First-principles data

Task: estimate the DFT-PBEsol result for Au2InO4 (I41/a) (in the Cu2InO4 lattice) (remark: doubtful: the average over energy may be far from the value at the Fermi level itself, and can even change the other way).
Answer: DOS within ~0.4 eV of EF 0.409 states/eV per atom

Q: What does hybrid DFT (HSE06) give for Ag4TeO4S (P213)?
A: The calculated direct gap Eg,dir is 1.899 eV.

Q: What does DFT (r2SCAN) give for rutile SnO2 (under biaxial strain of +3% in the (100) plane, other dimensions fixed)?
A: The mean in-plane stress σ∥ (positive = tensile) is 13.00 GPa.

Q: What does DFT-PBEsol give for GdScP2 (R-3m)?
A: The volume per atom is 20.3 Å3/atom.

Q: What does LAK give for CaIn2Bi (P4/mmm)?
A: The DOS within ~0.2 eV of EF is 0.434 states/eV per atom.

Q: What does hybrid DFT (HSE06) give for MoVTe4 (P-3m1) ((0001) in-plane biaxial strain of -2%)?
A: The highest spin moment of any atom is 1.396 μ_B.

Q: What does hybrid DFT (HSE06) give for Ti2Ru2CoCuAl2 (I-4) (remark: doubtful: it includes the strain energy of another functional's geometry)?
A: The energy per atom referenced to the P-4m2-ordered phase with 100% unlike pairs is -8.559 meV per atom.

Q: What does DFT (LDA) give for HfTiNi2Cu2In2 (I-4)?
A: The calculated E_gap is 0.00 eV.

Q: What does DFT (LDA) give for MnCo (Pm-3m) (uniaxial [001] strain of +3%)?
A: The calculated E_gap is 0.00 eV.

Task: estimate the PBE0 result for Ca2PH (P4/nmm).
Answer: calculated E_gap 2.34 eV

Task: estimate the hybrid DFT (HSE06) result for SrB2S4 (R-3) ((0001) in-plane biaxial strain of +2%).
Answer: me* 1.36 m0

Q: What does DFT (r2SCAN) give for Ca5Au4Al (P4/mmm)?
A: The E_form is -0.69 eV per atom.

Q: What does DFT-PBEsol give for PuNTe (P4/nmm) ((001) in-plane biaxial strain of +3%)?
A: The lattice strain perpendicular to the (001) planes is -3.371 %.

Task: estimate the DFT (r2SCAN) result for Sc2Fe2CSn2 (C2/m) (in the ferromagnetic phase).
Answer: calculated E_gap 0.00 eV

Task: estimate the HSE06+D3(BJ) result for VWS3Se (P3m1).
Answer: magnetization M 0.17 Bohr magnetons per atom

Task: estimate the DFT-PBEsol result for Zr2Nb2Ge3 (C2/m) ((001) in-plane biaxial strain of +1.5%).
Answer: DOS within ~0.2 eV of EF 0.451 states/eV per atom, E_strain 6.157 meV per atom and mean in-plane stress σ∥ (positive = tensile) 3.533 GPa

Q: What does DFT (LDA) give for NaC (Immm)?
A: The energy relative to the I41/acd phase is -1.620 meV per atom.

Q: What does DFT (r2SCAN) give for CdHgSn2S4 (I-42m)?
A: The E_form is -0.26 eV per atom.

Q: What does rev-vdW-DF2 give for As4Se2S3 (C2/c) (uniaxial [100] strain of -3.6%) (remark: doubtful)?
A: The extinction coefficient at 589 nm is 1.677.

Q: What does SevenNet-0 (machine-learned potential) give for Al3Se2 (R-3m) (remark: doubtful: it relaxed to a cell whose proportions differ from the given one's by over 8%)?
A: The E_form is -0.37 eV per atom.

Q: What does TM give for BaMnOsO6 (P312) (parallel magnetic moments)?
A: The volume per atom is 14.4 Å3/atom.

Task: estimate the optB88-vdW result for CaRuCuSi2 (I-4m2).
Answer: DOS within ~0.2 eV of EF 0.552 states/eV per atom

Q: What does hybrid DFT (HSE06) give for Al2B4NAs5 (Cm)?
A: The calculated E_gap is 0.62 eV.

Task: estimate the PBEsol+DMFT result for Co7Ga (I4/mmm).
Answer: calculated E_gap 0.00 eV